Calculated properties

reaction RhF6(g) + e⁻ → RhF5(g) + F⁻(g)
functional: PBE0-D3(BJ)//ωB97X-D3(BJ)
remark: not checked against measurements
thermodynamic energy threshold E_thr at 0 K: -1.29 eV